Computed values

Compound  Symmetry  System  Method  Remark  Result
α-quartz GeO2  #152  Si-Y pair (Si_Ge–Y_Ge), charge 0, spin 1/2, about C1 symmetry, nucleus: Ge with 4 O at 1.70 to 1.77 Å, 4.04 Å from the atom with the most spin  PBEsol on HSE06 geometries  a lower, rearranged state exists  nuclear quadrupole coupling constant C_Q of ⁷³Ge 27.9 MHz; Voronoi atomic spin population ρ 0.000 electrons
product complex of the gas-phase ligand exchange TiHCpCl2 + AlH3 → TiH2CpCl + AlH2Cl  -  spin-zero state  ωB97M-V//ωB97X-D3(BJ)  not checked against measurements  relative enthalpy ΔH at 298 K (isolated reactants taken as zero) -138.7 kJ mol⁻¹
AlN  -  C at the Al position, charge +2, Cs symmetry, local vibrational mode: the 2nd highest of 3  DFT-r2SCAN  -  KE(defect C)/KE(mode) 0.70; kinetic energy distribution (KED) fraction for the most strongly contributing of 3 N atoms located 1.42 Å from the defect C 0.12; fractional contribution to the mode's kinetic energy from the 2nd largest contributor of 3 nitrogen atoms 1.42 Å from the defect's carbon 0.08; fractional contribution to the mode's kinetic energy from the 3rd largest contributor of 3 nitrogen atoms 1.42 Å from the defect's carbon 0.04; angle between the c axis and the displacement of the defect C atom 78 °
non-crystalline InGaZnO4  -  Zn atom (bonded to 5 O; 3.21 Å from the defect) at an O vacancy holding one H (charge -1; as H on metal; the missing O was bonded to 1 In, 2 Ga and 1 Zn; nearest metals Ga at 1.5 Å, Zn at 1.7 Å, In at 2.4 Å, Ga at 2.5 Å and Ga at 2.9 Å)  LAK on r2SCAN geometries  such values missed their lab check; a learned potential made the glass; it may ionize in a larger cell; metals trap two of the electrons, and in HSE06 such forms are almost never as stable as charge +1  ⁶⁷Zn quadrupole coupling constant (C_Q) 16.9 MHz